GGA-PBEsol gives Pb2Zn2SSe3 (Pm) a formation energy of -0.52 eV/atom.

GGA-PBEsol predicts that BNbO4 (I41/amd) ([110]–[001] shear strain: +4.5%) (remark: doubtful: the k-points may have missed a band edge, or a crossing of bands) has a hole mass (harmonic mean over directions) of 1.956 m_e.

LDA gives ZrGeSiO6 (P2) (remark: doubtful: it includes the strain energy of another functional's geometry) a formation energy of -2.77 eV/atom.

LDA gives GaAl2PAs2 (I-4m2) a volume of 21.6 Å³/atom.

GGA-PBE gives B2 CsCl (+1.5% biaxial strain parallel to (110)) a density of 3.691 g/cm³, a mean distance to the nearest neighbour of 3.632 Å, a shortest distance from Cl to its first shell of neighbours of 3.632 Å, a longest distance from Cl to its first shell of neighbours of 3.697 Å and a strain normal to the (110) plane of -1.207 %. In the lab, unstrained CsCl (CsCl type, Pm-3m) shows a density of 3.99 g/cm³ (293 K, X-ray density).

PBE+D3(BJ) predicts that 3R-WS2 (R3m) (-1.2% biaxial strain parallel to (0001)) has a strain normal to the (0001) plane of 0.611 %.

GGA-PBEsol predicts that ordered GaP0.5As0.5 (P3m1) ((10-10) plane strained biaxially by -3%, remaining dimensions unchanged) has a lowest optical phonon at the zone centre (negative if imaginary) of 52.79 cm⁻¹.

PET-OMat-S (machine-learned potential) gives TaNb2N3 (P21/m) (under uniaxial strain of +2% in the [001] direction) a volume of 11.0 Å³/atom.